Calculated properties

| crystal | symmetry | case | method | remark | directional harmonic mean hole mass ⟨1/mh*⟩⁻¹ [mₑ] |
|---|---|---|---|---|---|
| NbMo2ReS8 | - | two-dimensional crystal | PBE | - | 3.394 |
| ordered Ba0.5Sr0.5TiO3 | Fm-3m | +3% uniaxial strain along [111] | PBEsol | doubtful | 1.143 |